DFT results

harmonic transition-state theory on rev-vdW-DF2 gives CH2C(C)CHO(ads) → CH2C(C)CO(ads) + H(ads) on the Ru(10-15) surface (remark: this method missed its lab check on barriers) a 200 °C forward rate constant, log10(k/s⁻¹) of 8.6, a 300 °C forward rate constant, log10(k/s⁻¹) of 9.3, a 400 °C forward rate constant, log10(k/s⁻¹) of 9.9 and a log10(k_rev/s⁻¹) at 300 °C, per site at unit coverages of 7.1.

harmonic transition-state theory on rev-vdW-DF2 gives RhCl(PF3)2_ads + Al(CH3)2_ads → Al(CH3)2Cl_ads + Rh(PF3)2_ads over Rh(211) (remark: this method missed its lab check on barriers; a bond is so stretched that an adsorbate may be little more than its pieces; the barrier may be far too high, as the path may not begin at the reactant's lowest pose; only an estimate, as no saddle converged) a log10 of the forward rate constant in s⁻¹ at 200 °C, per site at unit coverages of 3.4, a log10 of the forward rate constant in s⁻¹ at 300 °C, per site at unit coverages of 5.0 and a log10 of the forward rate constant in s⁻¹ at 400 °C, per site at unit coverages of 6.2.

harmonic transition-state theory on rev-vdW-DF2 predicts that MoO2Cl2(ads) → MoO2Cl(ads) + Cl(ads) on the Mo(321) surface (remark: this method missed its lab check on barriers; it probably has a faster way to split; no saddle, as the path falls straight to the products) has a 200 °C forward rate constant, log10(k/s⁻¹) of 11.0, a 300 °C forward rate constant, log10(k/s⁻¹) of 11.3, a 400 °C forward rate constant, log10(k/s⁻¹) of 11.6, a log10(k_rev/s⁻¹) at 300 °C, per site at unit coverages of 5.2 and a log10 of the reactive uptake coefficient per gas-surface collision at T = 300 °C of 0.0.

harmonic transition-state theory on RPBE//rev-vdW-DF2 predicts that the reaction SiOH* → OH* + Si* on Si-terminated hexagonal MoSi2(10-11) has a 200 °C forward rate constant, log10(k/s⁻¹) of 2.0, a 300 °C forward rate constant, log10(k/s⁻¹) of 3.8, a 400 °C forward rate constant, log10(k/s⁻¹) of 5.0 and a log10(k_rev/s⁻¹) at 300 °C, per site at unit coverages of 4.8.